DFT results

## CuAu-I ordered InGaAs2 (P-4m2), Zn on Ga's site next to Zn on Ga's site, an ordered alloy
HSE06 results
remark: shallow levels aren't counted
sole stable charge state q: -2 e

## Si-I, Al–As complex (Al_Si–As_Si)
HSE06 results
remark: shallow levels aren't counted
sole stable charge state q: 0 e

## diamond-cubic Ge (Fd-3m), Al on Ge's site next to Sb on Ge's site
HSE06 results
remark: shallow levels aren't counted
sole stable charge state q: 0 e

## rutile GeO2 (P42/mnm), Si on Ge's site next to Si on Ge's site
HSE06 results
remark: shallow levels aren't counted
sole stable charge state q: 0 e

## zincblende Si0.5Ge0.5 (F-43m), Sn on the Ge site (Sn_Ge), compositionally ordered alloy
HSE06 results
remark: Sn_Ge(0) can rearrange into a lower defect; shallow levels aren't counted
sole stable charge state q: 0 e

## cubic GaAs, In on the Ga site (In_Ga)
HSE06 results
remark: shallow levels aren't counted
sole stable charge state q: 0 e

## wurtzite GaN (P6_3mc), S–Si complex (S_N–Si_Ga)
HSE06 results
remark: shallow levels aren't counted
sole stable charge state q: 2 e

## beta-Ga2O3 (C2/m), Sn on the Ga site (Sn_Ga)
HSE06 results
remark: shallow levels aren't counted
sole stable charge state q: 1 e

## bixbyite In2O3 (Ia-3), Zn on In's site next to a vacancy of O
HSE06 results
remark: shallow levels aren't counted
sole stable charge state q: 1 e

## 4H-SiC, Ga–P complex (Ga_Si–P_C)
HSE06 results
remark: shallow levels aren't counted
sole stable charge state q: 0 e

## B4 ZnO, Ga–Na complex (Ga_Zn–Na_Zn)
HSE06 results
remark: shallow levels aren't counted
sole stable charge state q: 0 e

## indium gallium zinc oxide (InGaZnO4) (P2/m), F–Sn complex (F_O–Sn_In), compositionally ordered alloy
HSE06 results
remark: shallow levels aren't counted
sole stable charge state q: 2 e